First-principles data

[PET-OMAD-S (machine-learned potential)] Zr₂TiRh₉ [P-3m1, no. 164] (remark: without LO-TO splitting): highest phonon wavenumber at q = 0 (without LO–TO splitting) = 229 cm-1
[r2SCAN+D3(BJ)-ATM] SrZnSO₅ [C2/c, no. 15] (remark: without LO-TO splitting): highest phonon wavenumber at q = 0 (without LO–TO splitting) = 808 cm-1
[PET-OMAD-S (machine-learned potential)] Hf₂InC [R3m, no. 160] (remark: without LO-TO splitting): highest phonon wavenumber at q = 0 (without LO–TO splitting) = 601 cm-1
[GGA-PBEsol] V₂AlC MAX phase [P6₃/mmc, no. 194], uniaxial strain ε = -3% along [11-20] (remark: without LO-TO splitting): highest phonon wavenumber at q = 0 (without LO–TO splitting) = 750 cm-1
[GGA-PBEsol] Li₅Pd [P-62m, no. 189] (remark: without LO-TO splitting): highest phonon wavenumber at q = 0 (without LO–TO splitting) = 429 cm-1
[GGA-PBEsol] KNaHfF₆ [P312, no. 149] (remark: without LO-TO splitting): highest phonon wavenumber at q = 0 (without LO–TO splitting) = 573 cm-1
[GGA-PBEsol] CaZrCl₆ [Fm-3m, no. 225] (remark: without LO-TO splitting): highest phonon wavenumber at q = 0 (without LO–TO splitting) = 352 cm-1
[HSE] CdY2PbO6 [R3], on the lattice of CdBi2PbO6 (remark: without LO-TO splitting): highest phonon wavenumber at q = 0 (without LO–TO splitting) = 520 cm-1
[GGA-PBEsol] HfGeN₂O [I4mm, no. 107] (remark: without LO-TO splitting): highest phonon wavenumber at q = 0 (without LO–TO splitting) = 857 cm-1
[GGA-PBEsol] Ga₅AlP₆ [P31m, no. 157] (remark: without LO-TO splitting): highest phonon wavenumber at q = 0 (without LO–TO splitting) = 430 cm-1
[HSE] CdThF₆ [Fm-3m, no. 225] (remark: without LO-TO splitting): highest phonon wavenumber at q = 0 (without LO–TO splitting) = 587 cm-1
[GFN1-xTB (tight binding)] Al3PAs2 [P3m1] (remark: without LO-TO splitting): highest phonon wavenumber at q = 0 (without LO–TO splitting) = 408 cm-1
[GGA-PBEsol] V₂Al [Cmcm, no. 63], at 6 gigapascals (remark: without LO-TO splitting): highest phonon wavenumber at q = 0 (without LO–TO splitting) = 412 cm-1
[GGA-PBEsol] HgMg₃S₂Te₂ [R3m, no. 160] (remark: without LO-TO splitting): highest phonon wavenumber at q = 0 (without LO–TO splitting) = 358 cm-1
[GGA-PBEsol] ScAlCO [R-3m, no. 166] (remark: without LO-TO splitting): highest phonon wavenumber at q = 0 (without LO–TO splitting) = 737 cm-1
[GGA-PBEsol] NbCoCu₄ [F-43m, no. 216] (remark: without LO-TO splitting): highest phonon wavenumber at q = 0 (without LO–TO splitting) = 418 cm-1